Calculated properties

Within GGA-PBE, FeCoB$_{2}$ (space group Pmn2$_{1}$) (+0.75% (001) biaxial strain) is found to have a magnetic moment per atom of 0.3 μ_B/atom.

MgCuO2 (space group P-6m2) was studied in GGA-PBE (remark: doubtful), where its magnetic moment per atom equals 0.1 μ_B/atom.

Al$_{4}$PAs$_{2}$Sb (space group Cm) was studied in GGA-PBEsol (remark: without LO-TO splitting), where its ω$_{max}$(Γ) equals 407 cm-1.

Li$_{2}$SbNbO$_{6}$ (space group R-3) was studied in GGA-PBE, where its mean atomic volume equals 11 Å³ per atom.

Within GGA-PBEsol, YBiAl$_{2}$O$_{6}$ (space group R32) is found to have a hole effective mass (harmonic mean over directions) of 1.260 m0.

Within PW91, BaPbO$_{2}$ (space group Pma2) is found to have a calculated bandgap energy of 1.8 eV.

CoO (space group I-4m2) was studied in PBE+U, where its largest on-site spin moment equals 2.553 Bohr magnetons. Experiment gives CoO (NaCl type) an ordered moment of 3.8 μB (for Co, low temperature, type 2 structure, moment 11.5 deg from [001], neutron diffraction).

Within GW (G₀W₀@PBE), monoclinic Ag$_{2}$CO$_{3}$ (-2.4% axial strain in the [010] direction) is found to have a calculated bandgap energy of 1.8 eV. Experimentally, unstrained Ag2CO3 (monoclinic, P21/m) has a band gap of 2.5 eV.